Computed values

HSE06 gives a Cu substitutional on Hf (Cu_{Hf}) in baddeleyite-type HfO2 (charge -2, 1 unpaired electron, Cu relaxed off the site) a Cu–O distance (4th nearest O among the neighbors of Cu and of its original site) of 2.10 Å, a Cu–O bond-stretching force constant (4th closest O atom among the neighbours of Cu and of its original site) of 1.0 eV/Å², a Cu–O distance (5th nearest O among the neighbors of Cu and of its original site) of 2.73 Å, a Cu–O bond-stretching force constant (5th closest O atom among the neighbours of Cu and of its original site) of -1.0 eV/Å², a Cu–O distance (6th nearest O among the neighbors of Cu and of its original site) of 2.80 Å and a Cu–O bond-stretching force constant (6th closest O atom among the neighbours of Cu and of its original site) of -1.1 eV/Å².